Calculated properties

Q: What does DFT-HSE06 give for a Nd atom occupying a Ce lattice site (21-fold site) in CeNiB₄ (space group I4/mmm) (1/4 substitution)?
A: The density of states within about 0.4 eV of the Fermi energy is 0.178 states/eV per atom, the spin polarisation near the Fermi level is 22.09 %, the net magnetic moment of the simulation cell (spin only) is 7.954 Bohr magnetons and the maximum site-projected spin moment is 3.024 Bohr magnetons.

Task: estimate the DFT-PBEsol result for a Ga atom occupying a Co lattice site (site 2 of 2) in kotoite-type Co₃B₂O₆ (1/12 substitution) (remark: not the ground state).
Answer: net magnetic moment of the simulation cell (spin only) 32 Bohr magnetons and maximum site-projected spin moment 2.558 Bohr magnetons

Q: What does HSE12 give for the (100) surface of MgZn2S2Te (space group Imm2) (10.0 Å film)?
A: The theoretical direct band gap is 2.831 eV.

Q: What does HISS give for a neutral B vacancy (site 1 of 2) in TiWB₂ (space group Amm2) (supercell of 28 atoms)?
A: The density of states within about 0.4 eV of the Fermi energy is 0.212 states/eV per atom.

Q: What does DFT-PBEsol give for CaAlSiN₃ (space group P2₁)?
A: The electron effective mass m* is 1.05 m₀.

Task: estimate the HISS result for Mg₂HfPb (space group P4/mmm).
Answer: density of states within about 0.4 eV of the Fermi energy 0.377 states/eV per atom

Q: What does DFT-r2SCAN give for FeGa₄Al (space group I4/mcm)?
A: The net spin moment is 0.26 μB/atom.

Task: estimate the r²SCAN-L result for beta2-Na₂UF₆.
Answer: maximum site-projected spin moment 1.967 Bohr magnetons

Q: What does PET-OMat-S+D3(BJ) (machine-learned potential) give for a S atom occupying a Br lattice site (site 1 of 3) in Rb₂CuBr₃ (space group Pnma) (1/24 substitution)?
A: The substitution energy E_sub is 1.91 eV.

Q: What does DFT-HSE06 give for a neutral Au-on-Ni antisite in NiAuCu2Zn4 (space group R-3m) (32-atom cell, from the pure elements) (remark: doubtful: it includes the strain energy of another functional's geometry)?
A: The defect formation energy is 0.09 eV.

Q: What does DFT-r2SCAN give for Zr6VNiO2 (space group Amm2)?
A: The ρ is 6.885 g/cm^3, the mean nearest-neighbour (NN) spacing is 2.382 angstrom, the a is 8.788 angstrom, the lattice parameter b is 3.325 angstrom, the lattice parameter c is 11.37 angstrom and the avg. distance from Ni to its 6 NNs is 2.688 angstrom.

Task: estimate the DFT-PBEsol result for the (010) surface of TlCdBr3 (space group Pnma) (6.1 Å film).
Answer: theoretical direct band gap 3.329 eV

Task: estimate the DFT-r2SCAN result for a Sc atom occupying a Sr lattice site in tetragonal SrMoO₄ (1/4 substitution).
Answer: net magnetic moment of the simulation cell (spin only) 1 Bohr magnetons and maximum site-projected spin moment 0.301 Bohr magnetons

Q: What does DFT-r2SCAN give for SnGe₁₄Si (space group R3m)?
A: The a is 4.044 angstrom and the lattice parameter c is 79.25 angstrom.

Q: What does rMS-RPBEl give for the (010) surface of Ga2Al3AsSb4 (space group Cm) (8.6 Å film) (remark: doubtful: it includes the strain energy of another functional's geometry)?
A: The specific surface energy is 0.50 J/m².

Task: estimate the DFT-r2SCAN result for TiRu4Al3 (space group I4/mmm).
Answer: density of states within about 0.4 eV of the Fermi energy 0.652 states/eV per atom

Q: What does rev-vdW-DF2 give for Rb₃RhCl₂F₄ (space group C2/m) (remark: doubtful: it includes the strain energy of another functional's geometry)?
A: The alloy formation enthalpy from the P3̄m1 parent compounds Rb₃RhCl₆ and Rb₃RhF₆ is 0.214 meV per atom.

Task: estimate the DFT-HSE06 result for a (100)-oriented Ni₂Si surface (space group P4/nmm) (d_slab = 5.1 Å) (remark: doubtful: it includes the strain energy of another functional's geometry).
Answer: specific surface energy 2.00 J/m²

Q: What does DFT-HSE06 give for a Pb atom occupying a Mg lattice site (15-fold site) in CaMg₆Zn₆ (space group P6/mmm) (1/18 substitution)?
A: The density of states within about 0.4 eV of the Fermi energy is 0.293 states/eV per atom.

Task: estimate the PET-OMat-S (machine-learned potential) result for Ca2Pd (space group P-62m).
Answer: V/N 27.5 A^3/atom

Task: estimate the rVV10 result for a neutral C-on-N antisite in AgNCO (space group P21/m) (32-atom cell) (remark: doubtful: it relaxed to a cell whose proportions differ from the given one's by over 8%).
Answer: net magnetic moment of the simulation cell (spin only) 1 Bohr magnetons and maximum site-projected spin moment 0.169 Bohr magnetons

Q: What does HSE12s+SOC give for a (010)-oriented slab of TiMo₃ (~9 Å slab cut parallel to {110} of the cubic parent structure, with Al occupying the outermost Ti sites)?
A: The theoretical VBM–CBM gap is 0.00 eV.

Q: What does DFT-HSE06 give for a Ge atom occupying a Pb lattice site (site 4 of 4) in Pb₄Sn₂S₃Se₃ (space group P1) (1/8 substitution) (remark: doubtful: it includes the strain energy of another functional's geometry)?
A: The substitution energy E_sub is 0.98 eV.

Q: What does optB88-vdW give for a neutral Pt vacancy (next to 4 S and 2 Se) in Pt₂S₂SeTe (space group P2/m) (supercell of 24 atoms)?
A: The density of states within about 0.4 eV of the Fermi energy is 0.422 states/eV per atom.

Task: estimate the r²SCAN+D3(BJ) result for a neutral Ge-on-Se antisite (site 1 of 7) in Sn2Ge2SSe7 (space group P3m1) (36-atom cell).
Answer: mean outward relaxation of the nearest neighbours around the defect 0.082 angstrom and maximum host-atom displacement Δr_max 0.617 angstrom

Task: estimate the DFT-HSE06 result for Y₂Ta₂C₃ (space group C2/m).
Answer: theoretical VBM–CBM gap 0.00 eV

Q: What does SCAN give for Pd₃Pb (space group R3̄m)?
A: The density of states within about 0.4 eV of the Fermi energy is 0.443 states/eV per atom.

Q: What does DFT-r2SCAN give for a (100)-oriented HfGe₂BiO₈ surface (space group I4̄m2) (d_slab = 6.8 Å)?
A: The specific surface energy is 0.80 J/m².

Task: estimate the DFT (LDA) result for neutral Ge on the Au site (next to 11 Au and 1 Ge) in Au₈Ge (space group I4/mmm) (supercell of 27 atoms, under germanium-rich conditions) (remark: doubtful: it includes the strain energy of another functional's geometry).
Answer: defect formation energy 0.08 eV

Task: estimate the r²SCAN+rVV10 result for the (010) surface of GaAlBAs3 (space group Cm) (5.6 Å film).
Answer: theoretical direct band gap 0.732 eV

Q: What does DFT-r2SCAN give for AgPtAu₂Al₄ (space group P2₁)?
A: The theoretical VBM–CBM gap is 0.00 eV.

Task: estimate the vdW-DF2 result for a Se atom occupying a Cl lattice site in Rb₂TcCl₆ (space group Fm3̄m) (1/24 substitution).
Answer: density of states within about 0.4 eV of the Fermi energy 0.787 states/eV per atom